GGA-PBEsol gives an NbOI2-type monolayer of NbOI2 (in a form that is antipolar, with alternate rows of cells reversed, on the polar form's lattice) (remark: not checked against measurements) an energy relative to the polar phase of -0.1 meV per 8-atom cell.